| Formula | Space group | Theory | Remark | Result |
|---|---|---|---|---|
| BiPb4Nb4Sb3 | I4mm | DFT-PBEsol | - | density of states within about 0.4 eV of the Fermi energy 0.436 states/eV per atom |
| LaB2C | R-3m | DFT-r2SCAN | - | density of states within about 0.4 eV of the Fermi energy 0.274 states/eV per atom; Hill-averaged shear modulus GH 104.1 GPa; Young's modulus (Voigt–Reuss–Hill average) 251.1 GPa; elastic stiffness c11 329.6 GPa; elastic stiffness c12 56.18 GPa; elastic stiffness c13 67.29 GPa |
| PtGeO2 | P4/nmm | rev-vdW-DF2 | - | volume 13.0 Å³/atom |
| BeMnSe2 | I-42d | DFT-r2SCAN | not the ground state | density ρ 4.375 g/cm^3; average nearest-neighbour interatomic distance 2.329 Å; unit-cell edge length a 5.613 Å; lattice constant c 10.69 Å; ⟨d⟩ from the Mn site to its 4 NNs 2.545 Å |